First-principles data

- Sc3In3GaN7 (space group Cm), neutral N vacancy (site 2 of 7), 42-atom cell, from the pure elements: SevenNet-0 (machine-learned potential) defect formation enthalpy ΔHf 1.12 eV
- HfMoPb2S4 (space group P-6m2), neutral Hf vacancy, 32-atom cell, from the pure elements: GGA-PBE (remark: doubtful: it includes the strain energy of another functional's geometry) defect formation enthalpy ΔHf 4.29 eV
- Cs₄PBr (space group R3̄m), neutral V_Br center, 24-atom supercell, referenced to the pure elements: PET-OMat-S (machine-learned potential) defect formation enthalpy ΔHf 3.86 eV
- Ga₂NP (space group P3m1), neutral Ga_P center (site 3 of 3), 36-atom supercell, referenced to the pure elements: SevenNet-l3i5 (machine-learned potential) defect formation enthalpy ΔHf 1.60 eV
- Ga₂InAlP₃As (space group Pm), neutral V_As center, 32-atom supercell, referenced to the pure elements: PBE+D3 (remark: doubtful: it includes the strain energy of another functional's geometry) defect formation enthalpy ΔHf 2.37 eV
- TaSi₂C₃ (space group P3m1), neutral V_Ta center (site 1 of 2), 48-atom supercell, referenced to the pure elements: LAK (remark: doubtful: it includes the strain energy of another functional's geometry) defect formation enthalpy ΔHf 3.34 eV
- Si5C3Ge2 (space group Cm), neutral Ge-on-Si antisite (site 3 of 3), 30-atom cell, from the pure elements: vdW-DF-C09 (remark: doubtful: it includes the strain energy of another functional's geometry) defect formation enthalpy ΔHf 0.80 eV
- Sn3SSe5 (space group P3m1), neutral Se vacancy (site 1 of 5), 36-atom cell, from the pure elements: PBE+D3(BJ) (remark: doubtful) defect formation enthalpy ΔHf 1.35 eV
- BiSbTe3, neutral Bi-on-Sb antisite in a sheet, 20-atom cell, from the pure elements: PBE+D3(BJ) (remark: doubtful: it includes the strain energy of another functional's geometry) defect formation enthalpy ΔHf -0.29 eV
- AlB₅N₆ (space group Cm), neutral Oᵢ center, 36-atom supercell, referenced to the pure elements: rVV10 defect formation enthalpy ΔHf 0.31 eV
- PdPtTe2 (space group P-3m1), neutral Te-on-Pt antisite, 36-atom cell, from the pure elements: GGA-PBE (remark: doubtful: it includes the strain energy of another functional's geometry) defect formation enthalpy ΔHf 2.59 eV
- ordered Sb₂Se₁.₅Te₁.₅ (space group P1̄), neutral V_Te center (6-fold site), 30-atom supercell, referenced to the pure elements: GGA-PBE (remark: doubtful: it includes the strain energy of another functional's geometry) defect formation enthalpy ΔHf 1.59 eV
- BiNbLi₂O₆ (space group R3), neutral Bi_Nb center, 40-atom supercell, referenced to the pure elements: GGA-PBE defect formation enthalpy ΔHf 6.57 eV
- SnSi₂Ge₃ (space group Cm), neutral Hᵢ center, 36-atom supercell, referenced to the pure elements: r²SCAN (remark: doubtful: it includes the strain energy of another functional's geometry) defect formation enthalpy ΔHf 1.71 eV
- Hf₃SSe₅ (space group P3m1), neutral S_Se center (site 3 of 5), 36-atom supercell, referenced to the pure elements: PET-OMat-S+D3(BJ) (machine-learned potential) defect formation enthalpy ΔHf -0.54 eV
- BiSb₃SeTe₅ (space group Cm), neutral Sb_Te center (site 2 of 5), 30-atom supercell, referenced to the pure elements: PBE+D3 (remark: doubtful: it includes the strain energy of another functional's geometry) defect formation enthalpy ΔHf 0.62 eV
- Ga5AlN6 (space group Cm), neutral Ga vacancy (site 2 of 5), 36-atom cell, from the pure elements: GGA-PBE (remark: doubtful: it includes the strain energy of another functional's geometry) defect formation enthalpy ΔHf 7.37 eV
- ZnLaCsTe₃ (space group Cmcm), neutral Te_Zn center, 36-atom supercell, referenced to the pure elements: PET-OMat-S+D3(BJ) (machine-learned potential) defect formation enthalpy ΔHf 1.90 eV
- HgCs₂GeCl₆ (space group Amm2), neutral Csᵢ center, 30-atom supercell, referenced to the pure elements: PET-OMAD-S (machine-learned potential) defect formation enthalpy ΔHf -0.89 eV
- LaH₂F (space group P6/mmm), neutral V_F center, 32-atom supercell, referenced to the pure elements: RPBE (remark: doubtful: it includes the strain energy of another functional's geometry) defect formation enthalpy ΔHf 6.65 eV
- galena (lead sulfide), neutral V_Pb center, 32-atom simulation cell, Pb-rich chemical potentials: r²SCAN+rVV10 (remark: doubtful: it includes the strain energy of another functional's geometry) defect formation enthalpy ΔHf 2.68 eV
- Bi3Te2Se (space group P3m1), neutral Se-on-Te antisite (site 4 of 4), 36-atom cell, from the pure elements: PET-OMAD-S+D3(BJ) (machine-learned potential) defect formation enthalpy ΔHf -0.26 eV
- ordered Si₀.₅Ge₀.₅ (space group I4̄m2), neutral V_Ge center (next to 2 Ge and 2 Si), -0.8% biaxial (001) strain, 30-atom supercell, Ge-rich conditions: GGA-PBE (remark: doubtful: it includes the strain energy of another functional's geometry) defect formation enthalpy ΔHf 2.36 eV
- GaIn₃PSb₃ (space group Amm2), neutral V_Ga center, 32-atom supercell, referenced to the pure elements: DFT-LDA (remark: doubtful: it includes the strain energy of another functional's geometry) defect formation enthalpy ΔHf 2.20 eV
- K₃Cl₂Br (space group P6̄m2), neutral V_K center (next to 6 Cl), 24-atom supercell, referenced to the pure elements: MACE-MPA-0 (machine-learned potential) defect formation enthalpy ΔHf 3.77 eV
- ordered TiSi₀.₅Ge₀.₅ (space group C2/m), neutral V_Ge center, 28-atom supercell, referenced to the pure elements: DFT-LDA (remark: doubtful: it includes the strain energy of another functional's geometry) defect formation enthalpy ΔHf 2.22 eV
- hexagonal cesium magnesium chloride, neutral V_Cs center, 30-atom supercell, referenced to the pure elements: GGA-PBE defect formation enthalpy ΔHf 5.42 eV
- Ge₂CO₂ (space group I4̄m2), neutral V_Ge center, 25-atom supercell, referenced to the pure elements: PET-OMat-S+D3(BJ) (machine-learned potential) defect formation enthalpy ΔHf 7.77 eV
- Al₁₀Co₃PtRh (space group Pm), neutral V_Al center (site 6 of 10), 30-atom supercell, referenced to the pure elements: r²SCAN (remark: doubtful: it includes the strain energy of another functional's geometry) defect formation enthalpy ΔHf 2.02 eV
- Mo₂Ta₂HfC₅ (space group C2/m), neutral V_Ta center, 30-atom supercell, referenced to the pure elements: GGA-PBE defect formation enthalpy ΔHf 4.46 eV
- C49 hafnium disilicide, neutral V_Si center (next to 6 Hf and 2 Si), 30-atom simulation cell, Hf-rich chemical potentials: GGA-PBEsol defect formation enthalpy ΔHf 0.05 eV
- ordered Bi₂Se₁.₅Te₁.₅ (space group Pm), neutral V_Bi center (site 6 of 8), 40-atom supercell, referenced to the pure elements: MS2 (remark: doubtful: it includes the strain energy of another functional's geometry) defect formation enthalpy ΔHf 2.15 eV